Simulation summary

1. AuSc2Si (Amm2): r2SCAN incompressibility 104 GPa
2. Li9Mg3(PO4)4F3 (P63): HSE06 calculated bandgap 7.7 eV